Calculated properties

the reaction IrF* + H* → Ir* + HF* on Ir(111) / RPBE//rev-vdW-DF2 (remark: this method puts whole depositions too far uphill) / ΔrE for separately adsorbed species 1.36 eV